First-principles data

When a (10-10) film of Hf6Sb2As (film thickness ~13 Å, plane indexed on the ordered lattice, Zr replacing the outermost Hf atoms) is calculated with HISS, the theoretical bandgap is 0.00 eV. We ran HSE06 hybrid DFT on the (100) surface of SrNiGe2 [Cmmm] (6.2 Å film) (remark: doubtful: it includes the strain energy of another functional's geometry) and found that its surface formation energy is 0.94 J/m². When the (001) surface of RuAsSe [P21] (8.5 Å film) is calculated with DFT-LDA, the vacuum work function is 5.20 eV. When the (010) surface of Pt2Cu13 [P-1] (10.7 Å film) is calculated with PET-OMAD-S (machine-learned potential), the surface formation energy is 2.05 J/m². When MnPtSe2S2 [P2/m] is calculated with r2SCAN+rVV10 (remark: not the ground state), the average volume per atom is 20.2 Å^3/atom. We ran r2SCAN meta-GGA on a ruthenium dopant on an aluminum site (RuAl) (15-fold site) in Fe3Al2Si3 (iron aluminum silicide) [P-1] (substitution level 1/8) and found that its a is 4.551 Å, its b-axis lattice constant is 6.263 Å, its unit-cell edge length c is 7.412 Å, its average distance from the impurity site to the 15 nearest atoms is 2.747 Å and its ΔV_atom/V_atom is 0.006 %. We ran PET-MAD-S 1.6 (machine-learned potential) on an aluminum dopant on a tin site (AlSn) (6-fold site) in Sn4SbP2 [R-3m] (substitution level 1/16) and found that its substitutional energy is -0.13 eV. We ran HISS on the (0 1 0) surface of intermetallic PtSn2 [P21/c] (9.9 Å thick film) and found that its theoretical bandgap is 0.00 eV. When the (010) surface of Y6BiSe5 [C2/m] (18.4 Å film) is calculated with BEEF-vdW, the vacuum work function is 3.14 eV. We ran r2SCAN+SOC on a neutral missing gold atom (VAu) (site 2 of 3) in intermetallic Sr2Au4AgSn3 [P-4m2] (pure-element reservoirs, 30-atom supercell) (remark: doubtful: it includes the strain energy of another functional's geometry) and found that its E_form is 0.74 eV. We ran DFT-LDA on MgAg2TeSe4 [Imma] and found that its DOS within ~0.4 eV of EF is 0.358 states/eV per atom. We ran r2SCAN meta-GGA on a neutral As vacancy (site 3 of 4) in Ga2AlAs3 [R3] (48-atom cell) (remark: doubtful) and found that its total spin magnetic moment of the cell is 0.250 μ_B and its largest local spin magnetic moment μ_spin is 0.023 μ_B. When a neutral missing strontium atom (VSr) in intermetallic SrPd4Ag [F-43m] (pure-element reservoirs, 24-atom supercell) is calculated with SCAN (remark: doubtful: it includes the strain energy of another functional's geometry), the E_form is 4.17 eV. We ran DFT-LDA on the (0 1 0) surface of Bi3SbTe6 [P21/m] (6.5 Å thick film) and found that its vacuum work function is 4.52 eV. We ran r2SCAN meta-GGA on a gold dopant on an iron site (AuFe) in Ba2FeWO6 (barium iron tungsten oxide) [Fm-3m] (substitution level 1/4) and found that its a is 8.196 Å, its average distance from the impurity site to the 6 nearest atoms is 2.249 Å and its ΔV_atom/V_atom is 3.873 %. We ran HSEsol on the (10-10) surface of CdZn2S2Se [P63mc] (10.3 Å thick film) and found that its electron affinity is 3.86 eV. We ran DFT-LDA on intermetallic Ca2MgAu4Ga3 [P-4m2] and found that its DOS within ~0.4 eV of EF is 0.444 states/eV per atom. When Tl substituting for Al in V7Al [R-3m] (1 in 4) is calculated with r2SCAN meta-GGA, the DOS within ~0.4 eV of EF is 1.195 states/eV per atom. When intermetallic HfCoNiIn [F-43m] is calculated with DFT (PBEsol), the c12 is 141.5 GPa, the c44 is 88.48 GPa, the largest local spin magnetic moment μ_spin is 0.245 μ_B, the Poisson's ratio (Hill) is 0.332, the longitudinal sound velocity vl (polycrystalline) is 4.659 km s⁻¹ and the vt (polycrystal) is 2.336 km s⁻¹. We ran r2SCAN meta-GGA on the (010) surface of Tl3Cd2I7 [Pbam] (22.1 Å film) and found that its ionization potential (IP) is 5.88 eV. When an arsenic dopant on a germanium site (AsGe) (4-fold site) in Ca2Ir4InGe3 (calcium iridium indium germanide) [P-4m2] (16.7% As doping) is calculated with DFT (PBEsol), the DOS within ~0.4 eV of EF is 0.440 states/eV per atom. We ran DFT (PBEsol) on a neutral missing indium atom (VIn) (next to 4 In, 7 Mg and 1 Zn) in intermetallic Mg4ZnIn5 [P-1] (30-atom simulation cell) and found that its DOS within ~0.4 eV of EF is 0.397 states/eV per atom. We ran HISS on a (10-10) film of intermetallic Ca3Mg3In2Ga (~14 Å thick, indexed on the ordered crystal's axes) (remark: doubtful) and found that its vacuum work function is 3.23 eV. When the (001) surface of Y2Sc5N7 [C2/m] (14.3 Å film) is calculated with r2SCAN meta-GGA, the ionization potential (IP) is 4.05 eV.